First-principles data

Q: What does PET-OMat-S (machine-learned potential) give for Ir2RhCu (Pmm2, No. 25)?
A: The G_VRH is 120.5 GPa, the polycrystalline Young's modulus (Hill) is 312.8 GPa, the VRH Poisson's ratio is 0.298, the vL (polycrystal) is 5.026 km s⁻¹, the transverse sound velocity vt of the polycrystalline aggregate is 2.697 km s⁻¹ and the θD from the mean sound velocity is 373.8 K.

Task: estimate the rigid-ion Morse (force field) result for BaSr2NiSi2O8 (P-3m1, No. 164).
Answer: G_VRH 49.53 GPa, polycrystalline Young's modulus (Hill) 126.1 GPa, elastic stiffness coefficient c11 161.0 GPa, elastic stiffness coefficient c12 67.72 GPa, elastic stiffness coefficient c13 37.39 GPa and elastic stiffness coefficient c33 228.6 GPa

Q: What does PET-OMAD-S (machine-learned potential) give for Li2YSbTe3Se (Pm, No. 6)?
A: The G_VRH is 19.35 GPa, the polycrystalline Young's modulus (Hill) is 48.92 GPa, the highest Gamma-point phonon wavenumber of the calculated cell is 266.4 1/cm, the E_mix (ref. Li2YSbTe4 and Li2YSbSe4, both P2/m) is -6.730 meV/atom, the VRH Poisson's ratio is 0.264 and the vL (polycrystal) is 3.341 km s⁻¹.

Task: estimate the PBEsol result for TlAsTe2 (R3m, No. 160).
Answer: G_VRH 19.61 GPa, polycrystalline Young's modulus (Hill) 50.35 GPa, elastic stiffness coefficient c11 63.17 GPa, elastic stiffness coefficient c12 25.00 GPa, elastic stiffness coefficient c13 27.97 GPa and elastic stiffness coefficient c33 61.19 GPa

Q: What does PET-OMat-S (machine-learned potential) give for Mg2Ni4AsP3 (Amm2, No. 38)?
A: The G_VRH is 28.33 GPa, the polycrystalline Young's modulus (Hill) is 78.89 GPa, the highest Gamma-point phonon wavenumber of the calculated cell is 474.3 1/cm, the VRH Poisson's ratio is 0.392, the vL (polycrystal) is 5.462 km s⁻¹ and the transverse sound velocity vt of the polycrystalline aggregate is 2.301 km s⁻¹.

Q: What does SevenNet-l3i5 (machine-learned potential) give for Li3LuBr6 (R3)?
A: The G_VRH is 9.29 GPa, the polycrystalline Young's modulus (Hill) is 24.02 GPa, the elastic stiffness coefficient c11 is 32.78 GPa, the elastic stiffness coefficient c12 is 13.31 GPa, the elastic stiffness coefficient c13 is 11.40 GPa and the elastic stiffness coefficient c33 is 36.28 GPa.

Q: What does MACE-MPA-0 (machine-learned potential) give for V6IrAu (Pm-3, No. 200)?
A: The G_VRH is 80.02 GPa, the polycrystalline Young's modulus (Hill) is 210.2 GPa, the elastic stiffness coefficient c11 is 312.8 GPa, the elastic stiffness coefficient c12 is 125.5 GPa, the elastic stiffness coefficient c44 is 72.02 GPa and the VRH Poisson's ratio is 0.314.

Task: estimate the PET-OMAD-S (machine-learned potential) result for Mg3ZnSi2O8 (R-3m).
Answer: G_VRH 95.77 GPa, polycrystalline Young's modulus (Hill) 244.7 GPa, elastic stiffness coefficient c11 315.7 GPa, elastic stiffness coefficient c12 131.5 GPa, elastic stiffness coefficient c13 106.8 GPa and elastic stiffness coefficient c33 325.8 GPa

Task: estimate the PBEsol result for CuInAl3GaO8 (R3m, No. 160).
Answer: G_VRH 55.70 GPa, polycrystalline Young's modulus (Hill) 151.8 GPa, highest Gamma-point phonon wavenumber of the calculated cell 749.9 1/cm, E_mix (ref. CuInAl4O8 and CuInGa4O8, both F-43m) 3.010 meV/atom, VRH Poisson's ratio 0.362 and vL (polycrystal) 6.955 km s⁻¹

Task: estimate the MACE-MPA-0 (machine-learned potential) result for ordered Cd0.4Zn0.6Te (I-4m2, No. 119).
Answer: G_VRH 15.85 GPa, polycrystalline Young's modulus (Hill) 42.08 GPa, elastic stiffness coefficient c11 67.03 GPa, elastic stiffness coefficient c12 18.45 GPa, elastic stiffness coefficient c13 34.72 GPa and elastic stiffness coefficient c33 55.61 GPa

Task: estimate the MACE-MPA-0 (machine-learned potential) result for OsCu5 (Cmmm, No. 65).
Answer: G_VRH 54.51 GPa, polycrystalline Young's modulus (Hill) 147.3 GPa, VRH Poisson's ratio 0.352, vL (polycrystal) 4.590 km s⁻¹, transverse sound velocity vt of the polycrystalline aggregate 2.196 km s⁻¹ and θD from the mean sound velocity 317.3 K

Task: estimate the PET-OMat-S (machine-learned potential) result for HfTiNi2Si8 (P2/m, No. 10).
Answer: G_VRH 62.25 GPa, polycrystalline Young's modulus (Hill) 160.7 GPa, highest Gamma-point phonon wavenumber of the calculated cell 424.7 1/cm, E_mix (ref. TiNiSi4 and HfNiSi4, both R-3m) 6.839 meV/atom, VRH Poisson's ratio 0.290 and vL (polycrystal) 6.402 km s⁻¹

Q: What does SevenNet-l3i5 (machine-learned potential) give for ordered PtSi1.25Ge0.75 (P-43m, No. 215)?
A: The G_VRH is 13.43 GPa, the polycrystalline Young's modulus (Hill) is 39.07 GPa, the highest Gamma-point phonon wavenumber of the calculated cell is 311.6 1/cm, the E_mix (ref. PtSi2 and PtGe2, both Fm-3m) is 15.53 meV/atom, the VRH Poisson's ratio is 0.455 and the vL (polycrystal) is 4.162 km s⁻¹.

Task: estimate the PET-MAD-S 1.6 (machine-learned potential) result for Sr2SnGaSi (Pm).
Answer: G_VRH 29.69 GPa, polycrystalline Young's modulus (Hill) 71.96 GPa, VRH Poisson's ratio 0.212, vL (polycrystal) 4.151 km s⁻¹, transverse sound velocity vt of the polycrystalline aggregate 2.509 km s⁻¹ and θD from the mean sound velocity 273.3 K

Q: What does LDA give for ZnHg2SeTe2 (P3m1, No. 156)?
A: The G_VRH is 17.38 GPa, the polycrystalline Young's modulus (Hill) is 46.90 GPa, the elastic stiffness coefficient c11 is 78.37 GPa, the elastic stiffness coefficient c12 is 39.30 GPa, the elastic stiffness coefficient c13 is 35.81 GPa and the elastic stiffness coefficient c33 is 88.06 GPa.

Task: estimate the PET-OMat-S (machine-learned potential) result for AgGaGeSe4 (I-4).
Answer: G_VRH 17.27 GPa, polycrystalline Young's modulus (Hill) 43.37 GPa, elastic stiffness coefficient c11 43.15 GPa, elastic stiffness coefficient c12 18.94 GPa, elastic stiffness coefficient c13 24.23 GPa and elastic stiffness coefficient c33 46.12 GPa

Q: What does PBEsol give for Sc2CS (R3m, No. 160)?
A: The G_VRH is 83.16 GPa, the polycrystalline Young's modulus (Hill) is 206.2 GPa, the elastic stiffness coefficient c11 is 251.3 GPa, the elastic stiffness coefficient c12 is 77.10 GPa, the elastic stiffness coefficient c13 is 63.09 GPa and the elastic stiffness coefficient c33 is 281.1 GPa.

Task: estimate the PET-OMat-S (machine-learned potential) result for AgAuNi10 (C2/m, No. 12).
Answer: G_VRH 71.07 GPa, polycrystalline Young's modulus (Hill) 188.7 GPa, highest Gamma-point phonon wavenumber of the calculated cell 277.5 1/cm, E_mix (ref. AuNi5 and AgNi5, both Cmmm) -1.723 meV/atom, VRH Poisson's ratio 0.328 and vL (polycrystal) 5.177 km s⁻¹

Q: What does PET-OMAD-S (machine-learned potential) give for NbMo2 (Cmmm, No. 65)?
A: The G_VRH is 74.26 GPa, the polycrystalline Young's modulus (Hill) is 200.4 GPa, the VRH Poisson's ratio is 0.349, the vL (polycrystal) is 5.695 km s⁻¹, the transverse sound velocity vt of the polycrystalline aggregate is 2.743 km s⁻¹ and the θD from the mean sound velocity is 364.5 K.

Task: estimate the rVV10 result for BiSb3Se6 (Pm, No. 6).
Answer: G_VRH 21.99 GPa, polycrystalline Young's modulus (Hill) 55.14 GPa, highest Gamma-point phonon wavenumber of the calculated cell 187.3 1/cm, E_mix (ref. Bi2Se3 and Sb2Se3, both R-3m) 0.416 meV/atom and VRH Poisson's ratio 0.254

When TiAl (L1_0, P4/mmm) is measured, the Young's modulus is 173 GPa (298 K). When TiAl (γ, P4/mmm) is measured, the shear modulus is 70.1 GPa and the Poisson's ratio is 0.238.
Task: estimate the PET-OMAD-S (machine-learned potential) result for gamma-TiAl (P4/mmm, No. 123).
Answer: G_VRH 62.83 GPa, polycrystalline Young's modulus (Hill) 157.4 GPa, VRH Poisson's ratio 0.253, vL (polycrystal) 6.942 km s⁻¹, transverse sound velocity vt of the polycrystalline aggregate 3.994 km s⁻¹ and θD from the mean sound velocity 526.5 K

Q: What does MACE-MPA-0 (machine-learned potential) give for CuIn4P4Se (R3m, No. 160)?
A: The G_VRH is 24.60 GPa, the polycrystalline Young's modulus (Hill) is 64.46 GPa, the elastic stiffness coefficient c11 is 102.4 GPa, the elastic stiffness coefficient c12 is 39.66 GPa, the elastic stiffness coefficient c13 is 30.01 GPa and the elastic stiffness coefficient c33 is 105.2 GPa.

Task: estimate the SevenNet-l3i5 (machine-learned potential) result for LaTlSe2 (R-3m, No. 166).
Answer: G_VRH 15.92 GPa, polycrystalline Young's modulus (Hill) 41.44 GPa, elastic stiffness coefficient c11 62.02 GPa, elastic stiffness coefficient c12 23.40 GPa, elastic stiffness coefficient c13 24.18 GPa and elastic stiffness coefficient c33 47.56 GPa

Task: estimate the rVV10 result for Cu2TiBr6 (R-3, No. 148).
Answer: G_VRH 9.00 GPa, polycrystalline Young's modulus (Hill) 23.75 GPa, elastic stiffness coefficient c11 45.29 GPa, elastic stiffness coefficient c12 23.14 GPa and elastic stiffness coefficient c13 8.48 GPa